* (1 1 0) ThRuSi3 surface (space group I4mm): r2SCAN surface energy 1.6 J/m2
* (1 1 4) Al2TeSe2 surface (space group I4_1md): r2SCAN (remark: may be polar) surface energy 0.6 J/m2
* BaPb2As2 (space group R-3m), (0001) surface: r2SCAN+rVV10 surface energy 0.2 J/m2
* (3 5 0) SiClF3 surface (space group Cmc2_1): r2SCAN+rVV10 surface energy 0.1 J/m2
* (1 0 1) CoGaGe surface (space group Pnma), spin-paired calculation: r2SCAN surface energy 0.9 J/m2
* (1 3 0) La8Ge5Se surface (space group I-4): r2SCAN surface energy 0.9 J/m2
* (0 1 0) Al11O15N surface (space group Cm): r2SCAN+rVV10 surface energy 2.1 J/m2
* (1 0 0) Cd6MnO8 surface (space group Fm-3m): r2SCAN surface energy 0.8 J/m2
* (2 0 1) Sb2TeS2 surface (space group C2/m): r2SCAN+rVV10 surface energy 0.2 J/m2
* (1 0 1) CNS2F5 surface (space group P-1): r2SCAN+rVV10 surface energy 0.1 J/m2
* MnGa2F6 (space group C2/c), (10-1) surface: r2SCAN+U (remark: perhaps lowered by a distortion) surface energy 0.5 J/m2
* brizziite (NaSbO3), (0001) facet: r2SCAN surface energy 0.3 J/m2
* (0 1 -1) Li2BiS3 surface (space group P-1): r2SCAN surface energy 0.2 J/m2
* Cd4ZnTe5 (space group R3m), (11-26) surface: r2SCAN+rVV10 surface energy 0.5 J/m2
* (0 0 1) TaSiAs surface (space group P4/nmm): r2SCAN surface energy 0.9 J/m2
* (10-14) CuCrS2 surface (space group R3m): r2SCAN (remark: may be polar) surface energy 0.7 J/m2
* (1 0 0) rock-salt PbPo surface: r2SCAN+rVV10 surface energy 0.3 J/m2
* (2 1 0) MgSnN2 surface (space group Pna2_1): r2SCAN surface energy 1.9 J/m2
* (1 1 0) ThCo2Sn2 surface (space group P4/nmm): r2SCAN surface energy 1.3 J/m2
* SrLu2O4 (space group Pnma), (302) surface: r2SCAN surface energy 1.3 J/m2
* ScMgIn (space group P-62m), (11-21) surface: r2SCAN surface energy 1.1 J/m2
* InTeS (space group P21/c), (11-1) surface: r2SCAN+rVV10 surface energy 0.4 J/m2
* (1 1 2) BaAl3Si surface (space group I4mm): r2SCAN surface energy 0.7 J/m2
* (0001) α-MoTe2 surface: r2SCAN+rVV10 surface energy 0.2 J/m2